DFT results

formula	symmetry	system	method	remark	result
CoCu5Al	R3m, #160	(11-20) slab, 5.1 Å thick	r2SCAN+rVV10	doubtful	DOS within ~0.2 eV of EF 0.398 states/eV per atom
TiAu3Zn2	P4/mmm	(110) surface, 4.3 Å film	HSE06 hybrid DFT	-	DOS within ~0.2 eV of EF 0.373 states/eV per atom; spin polarization P close to the Fermi level 2.91 %; largest on-site spin moment 1.289 Bohr magnetons
Y3Ge2	P4/mbm, #127	(100) slab, 3.8 Å thick	r2SCAN meta-GGA	-	DOS within ~0.2 eV of EF 1.455 states/eV per atom
CuSn4	P4/nbm, #125	(100) slab, 12.6 Å thick	HSEsol+SOC	doubtful: the cells may differ in a second way, such as a distortion that only some of them made, so their differences needn't come from the stated change	DOS within ~0.2 eV of EF 0.358 states/eV per atom
NbSn2S6	R-3, #148	freestanding sheet, layer count 2	DFT (PBEsol)	-	DOS within ~0.2 eV of EF 0.223 states/eV per atom
Y2Pt4InGa	P-3m1, #164	-	DFT-LDA	-	DOS within ~0.2 eV of EF 0.507 states/eV per atom
Ru2IrSi3	P4/mmm, #123	-	optB86b-vdW	-	DOS within ~0.2 eV of EF 0.511 states/eV per atom
MoCo3Ni4	I4/mmm, #139	-	DFT-LDA	-	DOS within ~0.2 eV of EF 1.250 states/eV per atom; spin polarization P close to the Fermi level -36.42 %; largest on-site spin moment 1.638 Bohr magnetons
ScCoBN	P4/nmm, #129	-	DFT (PBEsol)	-	DOS within ~0.2 eV of EF 0.298 states/eV per atom; G_VRH 122.9 GPa; polycrystalline Young's modulus (Hill) 312.6 GPa; c11 337.3 GPa; c12 174.5 GPa; c13 145.7 GPa
CaGa4	I4/mmm, #139	(100) slab, 13.0 Å thick	HSE06 hybrid DFT	-	DOS within ~0.2 eV of EF 0.226 states/eV per atom
HfZr3VN5	I4mm, #107	-	DFT (PBEsol)	not the ground state	DOS within ~0.2 eV of EF 0.481 states/eV per atom; spin polarization P close to the Fermi level 26.05 %; G_VRH 151.9 GPa; polycrystalline Young's modulus (Hill) 380.7 GPa; c11 454.9 GPa; c12 207.5 GPa
IrB	-	(11-20)-cut slab, with a thickness of about 14 Å	HSE06 hybrid DFT	-	DOS within ~0.2 eV of EF 0.295 states/eV per atom
GdCd2	P6/mmm, #191	(11-20) slab, 4.9 Å thick	LDA+U+SOC	-	DOS within ~0.2 eV of EF 1.174 states/eV per atom; largest on-site spin moment 7.038 Bohr magnetons; magnitude of the largest atomic orbital magnetic moment 0.005 Bohr magnetons
Sc4TiSb5	I4/mmm, #139	(001) slab, 14.4 Å thick	HSE06 hybrid DFT	-	DOS within ~0.2 eV of EF 0.236 states/eV per atom
La6Co2Pd	-	(11-20)-cut slab, thickness ≈ 14 Å, indexed as {10-10} in the underlying hexagonal cell	r2SCAN meta-GGA	-	DOS within ~0.2 eV of EF 1.085 states/eV per atom
Ti3CuZn2	P4/mmm, #123	(110) slab, 5.9 Å thick	HSE06 hybrid DFT	-	DOS within ~0.2 eV of EF 0.777 states/eV per atom
SrMgPd2	R-3m, #166	(11-20) slab, 9.0 Å thick	r2SCAN+rVV10	doubtful	DOS within ~0.2 eV of EF 0.368 states/eV per atom
SrNiGe2	R-3m, #166	-	DFT-LDA	-	DOS within ~0.2 eV of EF 0.335 states/eV per atom; Fermi velocity averaged over the Fermi surface 6.558 10⁵ m/s
Ta4WC5	C2/m	(100) surface, 4.5 Å film	vdW-DF-cx	doubtful	DOS within ~0.2 eV of EF 0.488 states/eV per atom
Tb2O3	P-3m1, #164	(0001) slab, 11.5 Å thick	r2SCAN meta-GGA	doubtful: the cell isn't fully relaxed	DOS within ~0.2 eV of EF 2.439 states/eV per atom; spin polarization P close to the Fermi level -26.95 %; largest on-site spin moment 5.948 Bohr magnetons
IrNi	R-3m	(10-10) surface, 5.3 Å film	HSE06 hybrid DFT	-	DOS within ~0.2 eV of EF 0.295 states/eV per atom; spin polarization P close to the Fermi level 10.87 %; largest on-site spin moment 1.326 Bohr magnetons
Sr2Ni4GeSi	P-3m1, #164	-	HSE06 hybrid DFT	-	DOS within ~0.2 eV of EF 0.457 states/eV per atom
WVS4	Cm, #8	freestanding sheet, layer count 2	r2SCAN+rVV10	-	DOS within ~0.2 eV of EF 0.440 states/eV per atom
MgEr2	I4/mmm, #139	(001) slab, 6.6 Å thick	WC	-	DOS within ~0.2 eV of EF 12.47 states/eV per atom; spin polarization P close to the Fermi level -94.07 %; largest on-site spin moment 2.286 Bohr magnetons